With HSE06, we obtain for the Si–vacancy complex (Si(Hf)–V(O)) in tetragonal HfSiO4 (space group I41/amd) (charge -1, spin 1/2, about C1 symmetry, nucleus: O with 2 Si at 1.67 to 1.76 Å and 1 Hf at 2.23 Å, 1.76 Å from the atom with the most spin) a principal ¹⁷O hyperfine value (smallest in size) of -8.72 MHz, a principal ¹⁷O hyperfine value (middle in size) of -8.86 MHz, a principal ¹⁷O hyperfine value (largest in size) of -23.8 MHz and a core-polarization part of the isotropic ¹⁷O hyperfine coupling of 3.52 MHz.
With HSE06, we obtain for the La–Ta complex (La(Zr)–Ta(Zr)) in m-ZrO2 (charge +1, spin 1/2, about C1 symmetry, nucleus: O with 3 Zr at 2.06 to 2.16 Å, 2.79 Å from the atom with the most spin) (remark: a lower, rearranged state exists) a principal ¹⁷O hyperfine value (smallest in size) of 0.04 MHz, a principal ¹⁷O hyperfine value (middle in size) of -0.09 MHz, a principal ¹⁷O hyperfine value (largest in size) of -11.4 MHz and a core-polarization part of the isotropic ¹⁷O hyperfine coupling of 3.02 MHz.
Calculations on the Si–Ti complex (Si(Hf)–Ti(Hf)) in polar orthorhombic HfO2 (space group Pca21) (charge +1, spin 1/2, about C1 symmetry, nucleus: O with 3 Hf at 2.00 to 2.23 Å, 2.79 Å from the atom with the most spin) with HSE06 (remark: a lower, rearranged state exists; the electron may be partly the host's own) yield a principal ¹⁷O hyperfine value (smallest in size) of -0.71 MHz, a principal ¹⁷O hyperfine value (middle in size) of -0.84 MHz, a principal ¹⁷O hyperfine value (largest in size) of -19.0 MHz and a core-polarization part of the isotropic ¹⁷O hyperfine coupling of 4.97 MHz.
With HSE06, we obtain for a substitutional Hg impurity at the Sn site (Hg(Sn)) in rutile SnO2 (space group P42/mnm) (charge 0, spin 1, about D2h symmetry, nucleus: O with 2 Sn at 2.04 Å and 1 Hg at 2.13 Å, 2.13 Å from the atom with the most spin, mean of 2 alike) a principal ¹⁷O hyperfine value (smallest in size) of -18.4 MHz, a principal ¹⁷O hyperfine value (middle in size) of -19.2 MHz, a principal ¹⁷O hyperfine value (largest in size) of -71.6 MHz and a core-polarization part of the isotropic ¹⁷O hyperfine coupling of 14.6 MHz.
Calculations on the C–Hf complex (C(Al)–Hf(Al)) in α-Al2O3 (space group R-3c) (charge +1, spin 1/2, about C3 symmetry, nucleus: O with 4 Al at 1.84 to 2.00 Å, 3.86 Å from the atom with the most spin, mean of 3 alike) with HSE06 (remark: this charge is never the stable one) yield a principal ¹⁷O hyperfine value (smallest in size) of -5.51 MHz, a principal ¹⁷O hyperfine value (middle in size) of -5.53 MHz, a principal ¹⁷O hyperfine value (largest in size) of -7.89 MHz and a core-polarization part of the isotropic ¹⁷O hyperfine coupling of 0.42 MHz.
With HSE06, we obtain for the C–Ge complex (C(O)–Ge(Ga)) in beta-Ga2O3 (charge 0, spin 1/2, on the Ga site with 4 O at a mean 1.84 Å and the O site with 3 Ga at a mean 1.87 Å, about C1 symmetry, nucleus: O with 3 Ga at 1.85 to 1.94 Å, 2.75 Å from the atom with the most spin) a principal ¹⁷O hyperfine value (smallest in size) of -21.1 MHz, a principal ¹⁷O hyperfine value (middle in size) of -21.2 MHz, a principal ¹⁷O hyperfine value (largest in size) of -43.8 MHz and a core-polarization part of the isotropic ¹⁷O hyperfine coupling of 5.90 MHz.
Calculations on interstitial H next to interstitial H in ZrSiO4 (space group I41/amd) (charge +1, spin 1/2, about C1 symmetry, nucleus: O with 1 Si at 1.61 Å and 2 Zr at 2.16 to 2.21 Å, 2.16 Å from the atom with the most spin) with HSE06 (remark: this charge is never the stable one) yield a principal ¹⁷O hyperfine value (smallest in size) of -2.45 MHz, a principal ¹⁷O hyperfine value (middle in size) of 4.17 MHz, a principal ¹⁷O hyperfine value (largest in size) of 4.62 MHz and a core-polarization part of the isotropic ¹⁷O hyperfine coupling of 0.99 MHz.
With HSE06, we obtain for the Ca–Zr complex (Ca(Y)–Zr(Y)) in bixbyite Y2O3 (charge +1, spin 1/2, on the Y site with 6 O at a mean 2.28 Å and the Y site with 6 O at a mean 2.28 Å, about C1 symmetry, nucleus: O with 4 Y at 2.25 to 2.34 Å, 2.85 Å from the atom with the most spin) a principal ¹⁷O hyperfine value (smallest in size) of 3.03 MHz, a principal ¹⁷O hyperfine value (middle in size) of 3.12 MHz, a principal ¹⁷O hyperfine value (largest in size) of -27.1 MHz and a core-polarization part of the isotropic ¹⁷O hyperfine coupling of 8.55 MHz.